Computed values

Task: estimate the ωB97M-V//ωB97X-D3(BJ) result for the gas-phase dipolar dissociation e⁻ + Cr(PF3) → Cr⁺ + PF3⁻ + e⁻ (remark: not checked against measurements).
Answer: thermochemical threshold energy at 0 K 7.11 eV

Task: estimate the r²SCAN result for wurtzite GaN alloyed with Lu at 8.33% of the cation sites (cell and ions relaxed to zero stress, single Ga44Lu4N48 SQS cell) (remark: not checked against measurements).
Answer: longitudinal sound speed along c at open circuit 7.30 km/s